SbTi2Zr (Cmcm, No. 63) by r2SCAN → zz component of the Zr electric-field-gradient tensor in its principal axis system -4.37 ×10²¹ V/m², asymmetry parameter η of the Zr EFG tensor 0.01, modulus of the zirconium nuclear quadrupole coupling e²Qq/h 18.6 MHz, highest NQR transition frequency for Zr 5.58 MHz, zz component of the Sb electric-field-gradient tensor in its principal axis system 1.45 ×10²¹ V/m², asymmetry parameter η of the Sb EFG tensor 0.03
IrTi2V (Ama2, No. 40) by r2SCAN → zz component of the V electric-field-gradient tensor in its principal axis system 3.19 ×10²¹ V/m², asymmetry parameter η of the V EFG tensor 0.43, modulus of the vanadium nuclear quadrupole coupling e²Qq/h 4.01 MHz, highest NQR transition frequency for V 0.843 MHz
CuNi2O8P2 (P21/c, No. 14) by r2SCAN+U → electron density-of-states effective mass 6.4 m0, conduction band effective density of states Nc at 300 K 4e+20 cm^-3, energy separation to the next conduction band of the same spin 0.00 eV, E_CBM(opposite spin) − E_CBM 1.60 eV, effective mass of a hole (m*h) 5.1 m0, mdh* 3.9 m0
Al2NiPd (P4/mmm, No. 123) by r2SCAN → resistivity–mean free path product along the worst axis 8.40 ×10⁻¹⁶ Ω m²
ZrAu4Al3 (R-3m) by r2SCAN → CIELAB lightness L* 82, a* -1, CIELAB b* (+ yellow, − blue) 2, chroma C* 2
Al4AuNi5 (P4/mmm, No. 123) by r2SCAN → 400–700 nm absorption cross section per volume of a sphere in water in the small-particle limit 24 μm²/μm³, 700–1350 nm absorption cross section per volume of a sphere in water in the small-particle limit 5.7 μm²/μm³
AuMg8Pt2 (C2/m, No. 12) by r2SCAN → stiffness coefficient c46 1.8 GPa
HfK3S8Sc3 (R-3m, No. 166) by r2SCAN → convex hull distance ΔE_hull 1 meV/atom, crystal binding energy relative to isolated atoms 4.99 eV atom⁻¹, crystal density 3.14 g/cm^3, heat of formation with spin-orbit effects included -2.015 eV atom⁻¹
MnCoAs6 (C2/m) by r2SCAN → magnetization M 0.00 μB per atom
Ba2CaSe3 (P-3m1) by r2SCAN+rVV10 → bulk-to-shear modulus ratio 1.70, longitudinal wave speed cL 4.09 km s⁻¹, S-wave velocity VS 2.35 km s⁻¹, Debye-averaged speed of sound 2.61 km s⁻¹, Debye temperature θD 243 K, minimum lattice thermal conductivity κ_min 0.48 W/(m K)
PtSeO3 (P21/m) by r2SCAN+rVV10 → compression modulus 35 GPa
Cs4LiNp3O12 (Immm, No. 71) by r2SCAN shifted to the HSE06 gap → long-wavelength index of refraction 1.97, ε∞ 3.90, index of refraction at 589 nm 2.02, optical anisotropy Δn in the long-wavelength limit 0.029, birefringence at 589 nm 0.035, Abbe number (νd) 26
Co2LaSb2 (I4/mmm, No. 139) by r2SCAN → resistivity–mean free path product along the worst axis 25.7 ×10⁻¹⁶ Ω m²
FrIn3 (I-4m2, No. 119) by r2SCAN → nearest-neighbour In–In distance 2.81 Å, shortest Fr–In distance 4.06 Å, nearest-neighbour Fr–Fr distance 4.17 Å
C5La4Ni3 (C2/m, No. 12) by r2SCAN → 400–700 nm absorption cross section per volume of a sphere in water in the small-particle limit 22 μm²/μm³, 700–1350 nm absorption cross section per volume of a sphere in water in the small-particle limit 6.8 μm²/μm³
Cl6In2KTl3 (C2/m, No. 12) by r2SCAN+rVV10 → electron effective mass m* along a direction tilted 3° from the reciprocal axis a* 0.46 m0, effective electron mass m*e (⊥ to that direction) 0.40 m0
AgSi3Sr2Zn4 (P-4m2, No. 115) by r2SCAN → 400–700 nm absorption cross section per volume of a sphere in water in the small-particle limit 11 μm²/μm³, 700–1350 nm absorption cross section per volume of a sphere in water in the small-particle limit 8.0 μm²/μm³
La6RhBr10 (P-1) by r2SCAN+rVV10 shifted to the HSE06 gap → refractive index at 589 nm in a direction 45° from the a axis 1.77, principal index of refraction at λ = 589 nm with vibration direction 36° from c 1.90, RI at 589 nm (vibration direction 19° from b) 2.15
SbV5 (Cmmm, No. 65) by r2SCAN → optical dielectric constant (real part, 633 nm) 5.7, imaginary part of the relative permittivity at 633 nm 21
Bi2Hf2PdRu (I-42d, No. 122) by r2SCAN → electron effective mass 0.17 m0
BiK2O8PW (Ibca, No. 73) by HSE06 → computed band-gap energy 5.34 eV
EuGdH4 (P4/mmm, No. 123), 151Eu Mössbauer effect by r2SCAN → Eu isomer shift relative to EuF3 -8.5 mm/s, eQV_zz(Eu) -4.65 mm/s, zz component of the Eu electric-field-gradient tensor in its principal axis system -3.70 ×10²¹ V/m², asymmetry parameter η of the Eu EFG tensor 0.00
CrNb2W (P4/mmm, No. 123) by r2SCAN → Drude plasma energy ħΩ_p 6.15 eV, vF,rms 5.14 ×10⁵ m/s, ρλ 7.54 ×10⁻¹⁶ Ω m², minimum plasma frequency 4.75 eV, Drude plasma energy (maximum over directions) 6.74 eV, resistivity scaling figure of merit ρλ for the best axis 6.24 ×10⁻¹⁶ Ω m²
Cu2O3 (Cmmm) by r2SCAN → mean Cu Bader volume 8.4 Å³, mean O Bader volume 10.9 Å³